Simulation summary

tetragonal HfO8Zr3 (space group P-4m2, No. 115) / PBE0@PBE / calculated energy gap 6.87 eV
monoclinic Al4Mg3N8Zn3 (space group C2, No. 5), under uniaxial strain of +3% in the [010] direction / HSE06@PBE / calculated energy gap 3.09 eV
hexagonal AgIn3 (space group P63/mmc, No. 194) / LDA / calculated energy gap 0.00 eV
monoclinic BrPbS2Sb (space group C2/m, No. 12), +2% strain along the [100] axis, no transverse cell relaxation / PBEsol / calculated energy gap 1.20 eV
trigonal AlGaIn4Sb6 (space group P3m1, No. 156), biaxially strained by -0.8% in the (0001) plane / PBE / calculated energy gap 0.00 eV
orthorhombic O4SiSn (space group Cmmm, No. 65), under uniaxial strain of -1% in the [100] direction / HSE06@PBE / calculated energy gap 3.75 eV
monoclinic AlCuSb4Te8 (space group C2/m, No. 12), under uniaxial strain of -1% in the [010] direction / rev-vdW-DF2 / calculated energy gap 0.00 eV
MoSe3TeW, nanosheet, uniaxial strain of +1.5% parallel to the shortest primitive vector / HSE06@PBE / calculated energy gap 1.86 eV
Cr3Si-type Mo3Os / r2SCAN / calculated energy gap 0.00 eV; vs measured: band gap = 0 eV (A15, a metal, no gap)
rutile titanium dioxide (space group P42/mnm, No. 136), biaxially strained by +1.5% in the (100) plane / GW (G₀W₀@PBE) / calculated energy gap 3.01 eV; vs measured: unstrained TiO2 (rutile, P42/mnm): band gap = 3.03 eV (direct forbidden)
zinc-blende CdTe (space group F-43m), -0.5% uniaxial strain along [001] / GW (G₀W₀@PBE) / calculated energy gap 1.26 eV; vs measured: unstrained CdTe (F-43m): band gap = 1.5 eV (bulk)
cubic Fe4LuY (space group F-43m, No. 216) / PBEsol / calculated energy gap 0.00 eV
rocksalt lithium hydride, under uniaxial strain of -1.6% in the [111] direction / PBEsol / calculated energy gap 2.71 eV
tetragonal Ag4HfS2Se2 (space group P-421m, No. 113) / LDA / calculated energy gap 1.17 eV
Ge3Si3N8 (space group P-6) / PW91 / calculated energy gap 3.28 eV
TiBiFe2O6 (space group R3), +3.38% shear strain between [11-20] and [0001] / PBE (remark: not the ground state) / calculated energy gap 0.00 eV